Computed values

According to PET-MAD-S 1.6+D3(BJ) (machine-learned potential), Fr3YLu2S6 in C2/m has a G_VRH of 25.93 GPa, an E_Hill of 65.18 GPa, a maximum zone-centre vibrational frequency of the computational cell of 271.8 1/cm, an energy relative to the composition-weighted average of FrLuS2 and FrYS2 in their R-3m forms of 0.097 meV per atom, a ν_VRH of 0.257 and a longitudinal acoustic velocity (polycrystalline average) of 3.555 km s⁻¹. At the MACE-MPA-0 (machine-learned potential) level, orthorhombic TaNb3Ru2 in Amm2, no. 38 shows a G_VRH of 61.93 GPa, an E_Hill of 171.1 GPa, a maximum zone-centre vibrational frequency of the computational cell of 242.6 1/cm, an energy relative to the composition-weighted average of Ta2Ru and Nb2Ru in their I4/mmm forms of -6.089 meV per atom, a ν_VRH of 0.381 and a longitudinal acoustic velocity (polycrystalline average) of 5.409 km s⁻¹. According to SevenNet-0 (machine-learned potential), orthorhombic La5IrGa2 in Pbam, no. 55 has a G_VRH of 7.51 GPa, an E_Hill of 21.11 GPa, a ν_VRH of 0.405, a longitudinal acoustic velocity (polycrystalline average) of 2.573 km s⁻¹, a polycrystalline shear wave velocity of 1.026 km s⁻¹ and a Debye temperature (elastic) of 111.6 K. At the PET-OMat-S+D3(BJ) (machine-learned potential) level, tetragonal BSi2P in I-42d, no. 122 shows a G_VRH of 96.03 GPa, an E_Hill of 228.7 GPa, an elastic stiffness coefficient c11 of 220.0 GPa, an elastic stiffness coefficient c12 of 78.18 GPa, an elastic stiffness coefficient c13 of 73.87 GPa and an elastic stiffness coefficient c33 of 216.5 GPa. At the PET-OMat-S (machine-learned potential) level, monoclinic Cu2Hg4Al2TeSe7 in Pm, no. 6 shows a G_VRH of 18.42 GPa, an E_Hill of 49.03 GPa, a maximum zone-centre vibrational frequency of the computational cell of 333.0 1/cm, an energy relative to the composition-weighted average of CuHg2AlTe4 and CuHg2AlSe4 in their Pmn21 forms of 7.026 meV per atom, a ν_VRH of 0.331 and a longitudinal acoustic velocity (polycrystalline average) of 3.369 km s⁻¹. At the DFT (PBEsol) level, monoclinic RbCdInI4Br2 in C2, no. 5 shows a G_VRH of 4.02 GPa, an E_Hill of 10.81 GPa, a maximum zone-centre vibrational frequency of the computational cell of 171.1 1/cm, an energy relative to the composition-weighted average of RbCdInBr6 and RbCdInI6 in their P312 forms of -0.891 meV per atom, a ν_VRH of 0.346 and a longitudinal acoustic velocity (polycrystalline average) of 1.973 km s⁻¹. According to HSE06 hybrid DFT, tetragonal YScVAsO8 in I-4m2, no. 119 has a G_VRH of 57.76 GPa, an E_Hill of 152.9 GPa, an elastic stiffness coefficient c11 of 244.9 GPa, an elastic stiffness coefficient c12 of 53.18 GPa, an elastic stiffness coefficient c13 of 100.2 GPa and an elastic stiffness coefficient c33 of 334.3 GPa. At the r2SCAN meta-GGA level, Sc2VAsO8 in I-4m2 shows a G_VRH of 66.03 GPa, an E_Hill of 174.6 GPa, an energy relative to the composition-weighted average of ScVO4 and ScAsO4 in their I41/amd forms of 1.022 meV per atom, a ν_VRH of 0.322, a longitudinal acoustic velocity (polycrystalline average) of 7.871 km s⁻¹ and a polycrystalline shear wave velocity of 4.035 km s⁻¹. According to PET-OMat-S (machine-learned potential), orthorhombic SrCaGa2 in Amm2, no. 38 has a G_VRH of 20.68 GPa, an E_Hill of 50.42 GPa, a ν_VRH of 0.219, a longitudinal acoustic velocity (polycrystalline average) of 3.864 km s⁻¹, a polycrystalline shear wave velocity of 2.318 km s⁻¹ and a Debye temperature (elastic) of 249.0 K. At the rVV10 level, orthorhombic ZrSnS2Se2 in Pmn21, no. 31 shows a G_VRH of 15.17 GPa, an E_Hill of 39.84 GPa and a ν_VRH of 0.313. According to PET-OMAD-S (machine-learned potential), monoclinic Cd4Zn2S3Te3 in Cm, no. 8 has a G_VRH of 16.32 GPa, an E_Hill of 44.09 GPa, a maximum zone-centre vibrational frequency of the computational cell of 281.5 1/cm, a ν_VRH of 0.351, a longitudinal acoustic velocity (polycrystalline average) of 3.616 km s⁻¹ and a polycrystalline shear wave velocity of 1.734 km s⁻¹. At the PET-OMat-S (machine-learned potential) level, tetragonal In2SnS in I-42d, no. 122 shows a G_VRH of 14.61 GPa, an E_Hill of 38.51 GPa, an elastic stiffness coefficient c11 of 46.15 GPa, an elastic stiffness coefficient c12 of 30.51 GPa, an elastic stiffness coefficient c13 of 28.52 GPa and an elastic stiffness coefficient c33 of 49.31 GPa. At the PET-OMat-S (machine-learned potential) level, orthorhombic CuFeCoGe2 in Pmma, no. 51 shows a G_VRH of 76.95 GPa, an E_Hill of 196.9 GPa, a ν_VRH of 0.279, a longitudinal acoustic velocity (polycrystalline average) of 5.521 km s⁻¹, a polycrystalline shear wave velocity of 3.055 km s⁻¹ and a Debye temperature (elastic) of 430.6 K. At the MACE-MPA-0 (machine-learned potential) level, Cd4SnS5 in I4/mmm shows a G_VRH of 26.54 GPa, an E_Hill of 69.99 GPa, an elastic stiffness coefficient c11 of 98.02 GPa, an elastic stiffness coefficient c12 of 49.30 GPa, an elastic stiffness coefficient c13 of 45.22 GPa and an elastic stiffness coefficient c33 of 102.5 GPa. According to PET-OMat-S (machine-learned potential), tetragonal Mg5Rh4In in P4/mmm, no. 123 has a G_VRH of 43.31 GPa, an E_Hill of 110.8 GPa, an elastic stiffness coefficient c11 of 139.4 GPa, an elastic stiffness coefficient c12 of 64.47 GPa, an elastic stiffness coefficient c13 of 63.25 GPa and an elastic stiffness coefficient c33 of 102.4 GPa. According to rev-vdW-DF2, monoclinic Sb2Te2Se3 in C2/m, no. 12 has a G_VRH of 10.26 GPa, an E_Hill of 25.24 GPa, a maximum zone-centre vibrational frequency of the computational cell of 202.4 1/cm and a ν_VRH of 0.230.